Calculated properties

AgKRbH3 (P21/m, No. 11) by r2SCAN -> CBM effective mass 0.55 m_e
PdCuTeO6 (C2/c, No. 15) by r2SCAN -> CBM effective mass 2.90 m_e
ZnNa6Br8 (Fm-3m, No. 225) by r2SCAN+rVV10 -> CBM effective mass 0.46 m_e
MoSc3K3O8 (C2/m, No. 12) by r2SCAN+U -> CBM effective mass 3.30 m_e
maricite sodium nickel orthophosphate (Pnma, No. 62) by r2SCAN+U -> CBM effective mass 17.00 m_e
In4YBr7 (C2/m, No. 12) by r2SCAN+rVV10 -> CBM effective mass 0.83 m_e
AuSCl5 (P21/c, No. 14) by r2SCAN+rVV10 -> CBM effective mass 3.70 m_e
C30H32Cl2Cu2N6O2S2 (C2/m) by r2SCAN+rVV10 -> CBM effective mass 6.60 m_e
ZnMg2AsN (P4/mmm, No. 123) by r2SCAN -> CBM effective mass 0.17 m_e
Sr-åkermanite (Sr2MgSi2O7) (P-421m) by r2SCAN -> CBM effective mass 0.47 m_e
cubic perovskite cesium tin triiodide by r2SCAN+rVV10 -> CBM effective mass 0.20 m_e
HfSr4N4 (P-1, No. 2) by r2SCAN -> CBM effective mass 0.39 m_e
C10H17NO3S (P-1, No. 2) by r2SCAN+rVV10 -> CBM effective mass 3.70 m_e
C4H12Cl4S2Sn (P21/c, No. 14) by r2SCAN+rVV10 -> CBM effective mass 1.50 m_e
N2TeS2 (C2/m) by r2SCAN+rVV10 -> CBM effective mass 0.25 m_e
In2Se2S (C2/m, No. 12) by r2SCAN+rVV10 -> CBM effective mass 0.17 m_e